Simulation summary

crystal, space group, case, method, remark, result
tetragonal Sc-Pt-Cu compound ScPtCu, "I4mm, tetragonal", -, HSEsol, -, mean density of states in a window of roughly ±0.2 eV centred on E_F 0.412 states/eV per atom; mean Fermi velocity ⟨v_F⟩ 5.724 10⁵ m/s
MnIr2Al4, -, "(0001) film, about 13 Å thick (on the ordered crystal's own axes), with Ga for the outermost Al", DFT-LDA, -, mean density of states in a window of roughly ±0.2 eV centred on E_F 0.546 states/eV per atom; DOS spin polarization near E_F -41.61 %; largest local magnetic moment (spin contribution) 2.867 μ_B
GaAl3N3Sb, P3m1, -, r2SCAN meta-GGA, -, mean density of states in a window of roughly ±0.2 eV centred on E_F 0.129 states/eV per atom
cubic Mn-Ni-Zn compound MnNi₂Zn, "Fm3̄m, cubic", -, r2SCAN meta-GGA, -, mean density of states in a window of roughly ±0.2 eV centred on E_F 0.285 states/eV per atom; mean Fermi velocity ⟨v_F⟩ 7.084 10⁵ m/s; DOS spin polarization near E_F 12.43 %; largest local magnetic moment (spin contribution) 3.729 μ_B
cubic Ti-Cr-Mn-Al compound TiCrMnAl(110) surface, "F4̄3m, cubic", 4.2 Å film, optB86b-vdW+SOC, doubtful, mean density of states in a window of roughly ±0.2 eV centred on E_F 1.141 states/eV per atom; largest local magnetic moment (spin contribution) 2.828 μ_B; max. abs. orbital moment on a single atom 0.017 μ_B
rhombohedral Ru-Ir-Co compound Ru₂Ir₂Co(112̄0) surface, "R3m, rhombohedral", 9.3 Å film, SOGGA, -, mean density of states in a window of roughly ±0.2 eV centred on E_F 1.329 states/eV per atom; DOS spin polarization near E_F -6.92 %; largest local magnetic moment (spin contribution) 1.671 μ_B
hexagonal ordered Hf₀.₅Ti₀.₅N, "P6₃/mmc, hexagonal", -, HSE06 hybrid DFT, -, mean density of states in a window of roughly ±0.2 eV centred on E_F 0.025 states/eV per atom
monoclinic Mg-Y-Ag compound Mg₅YAg₆(001) surface, "P2/m, monoclinic", 21.3 Å film, OFR2, -, mean density of states in a window of roughly ±0.2 eV centred on E_F 0.391 states/eV per atom
hexagonal Ti-Ir-Ni-Ga compound Ti₃Ir₂NiGa₃(101̄0) surface, "P6̄2m, hexagonal", 12.3 Å film, r2SCAN meta-GGA, -, mean density of states in a window of roughly ±0.2 eV centred on E_F 0.636 states/eV per atom
tetragonal La-Y-Bi compound LaYBi(100) surface, "P4/nmm, tetragonal", 9.2 Å film, DFT-LDA, -, mean density of states in a window of roughly ±0.2 eV centred on E_F 1.444 states/eV per atom
Pt8Ni, I4/mmm, -, PBEsol+SOC, -, mean density of states in a window of roughly ±0.2 eV centred on E_F 1.605 states/eV per atom; largest local magnetic moment (spin contribution) 0.634 μ_B; max. abs. orbital moment on a single atom 0.029 μ_B
monoclinic Sc-Pd compound Sc₃Pd₇(100) surface, "C2/m, monoclinic", 14.1 Å film, WC, -, mean density of states in a window of roughly ±0.2 eV centred on E_F 0.377 states/eV per atom
hexagonal Nb-V-Al compound Nb₂V₃Al(101̄0) surface, "P6₃/mmc, hexagonal", 12.7 Å film, r2SCAN+rVV10, -, mean density of states in a window of roughly ±0.2 eV centred on E_F 1.094 states/eV per atom
tetragonal Ti-Rh compound Ti₂Rh₃, "I4/mmm, tetragonal", -, GGA-PBEsol, -, mean density of states in a window of roughly ±0.2 eV centred on E_F 0.713 states/eV per atom
tetragonal Nb₂WSi₂ (niobium tungsten silicide), "P4/mbm, tetragonal", "(100) surface plane, 9.8 Å film", r2SCAN+SOC, -, mean density of states in a window of roughly ±0.2 eV centred on E_F 0.507 states/eV per atom
NiHfAs₂ (nickel hafnium arsenide), -, "(001) slab, about 13 Å thick (on the ordered crystal's own axes), with Bi for the outermost As", SCAN+rVV10, -, mean density of states in a window of roughly ±0.2 eV centred on E_F 0.389 states/eV per atom
tetragonal ordered Zr₀.₅Ti₀.₅N, "I4₁/amd, tetragonal", -, GGA-PBEsol, -, mean density of states in a window of roughly ±0.2 eV centred on E_F 0.395 states/eV per atom
tetragonal Mg₂La₂Sb₂N, "I4/mmm, tetragonal", -, DFT-LDA, -, mean density of states in a window of roughly ±0.2 eV centred on E_F 0.312 states/eV per atom
orthorhombic Y-Pt-Zn compound Y₆PtZn₅(010) surface, "Cmmm, orthorhombic", 14.9 Å film, r2SCAN meta-GGA, -, mean density of states in a window of roughly ±0.2 eV centred on E_F 0.637 states/eV per atom
hexagonal IrRhZn₄Si₂ (iridium rhodium zinc silicide), "P6̄m2, hexagonal", -, GGA-PBEsol, -, mean density of states in a window of roughly ±0.2 eV centred on E_F 0.180 states/eV per atom; Hill shear modulus 68.27 GPa; Young's modulus (Voigt–Reuss–Hill average) 179.4 GPa; elastic stiffness c11 299.0 GPa; elastic stiffness c12 178.4 GPa; elastic stiffness c13 63.54 GPa
tetragonal Mg-Sc-Ir compound MgSc₅Ir₄, "P4/mmm, tetragonal", -, DFT-LDA, -, mean density of states in a window of roughly ±0.2 eV centred on E_F 0.369 states/eV per atom
hexagonal VCoSi (vanadium cobalt silicide), "P6₃mc, hexagonal", -, optB88-vdW, -, mean density of states in a window of roughly ±0.2 eV centred on E_F 0.309 states/eV per atom
orthorhombic LaZn₂GaGe (lanthanum zinc gallium germanide), "Imm2, orthorhombic", "(010) surface plane, 8.6 Å film", EV93, doubtful, mean density of states in a window of roughly ±0.2 eV centred on E_F 0.501 states/eV per atom
La-Ir-Al compound LaIr₂Al₂, -, "(100) slab, about 8 Å thick (on the ordered crystal's own axes), with Cd for the outermost Al", DFT-LDA, -, mean density of states in a window of roughly ±0.2 eV centred on E_F 0.543 states/eV per atom
Tc₂P₃ (technetium phosphide), -, "(100) slab, about 10 Å thick", GGA-PBEsol, -, mean density of states in a window of roughly ±0.2 eV centred on E_F 0.517 states/eV per atom
SrMg4Ag2, P42/mnm, "(001) surface, 4.6 Å film", vdW-DF-C09, doubtful, mean density of states in a window of roughly ±0.2 eV centred on E_F 0.481 states/eV per atom
monoclinic CaNi₃Sb₂ (calcium nickel antimonide), "C2/m, monoclinic", "(100) surface plane, 14.2 Å film", HSE06 hybrid DFT, -, mean density of states in a window of roughly ±0.2 eV centred on E_F 0.450 states/eV per atom
monoclinic La-Au-Sn compound La₃Au₄Sn₂(010) surface, "C2/m, monoclinic", 7.0 Å film, r2SCAN meta-GGA, -, mean density of states in a window of roughly ±0.2 eV centred on E_F 0.482 states/eV per atom
monoclinic Au-Ag-In compound Au₂Ag₃In₂(100) surface, "C2/m, monoclinic", 9.6 Å film, r2SCAN meta-GGA, -, mean density of states in a window of roughly ±0.2 eV centred on E_F 0.314 states/eV per atom
monoclinic V-Mo compound V₉Mo₂(110) surface, "C2/m, monoclinic", 7.9 Å film, HISS, -, mean density of states in a window of roughly ±0.2 eV centred on E_F 0.722 states/eV per atom
Al-Cu compound AlCu, -, "(010) slab, about 8 Å thick (on the ordered crystal's own axes), with Sn for the outermost Al", MS0, -, mean density of states in a window of roughly ±0.2 eV centred on E_F 0.292 states/eV per atom
ScRuSi, P-62m, "(10-10) surface, 11.9 Å film", GGA-PBEsol, -, mean density of states in a window of roughly ±0.2 eV centred on E_F 0.522 states/eV per atom